First-principles data

3C-silicon carbide in F-43m, magnesium atom occupying a silicon lattice site (MgSi), S = 1/2 defect in 3C, Q = -1, ~C_3v by PBEsol on HSE06 geometries -> net spin on all the C atoms 0.89 electrons, net spin on all the Mg atoms 0.05 electrons, net spin on all the Si atoms 0.07 electrons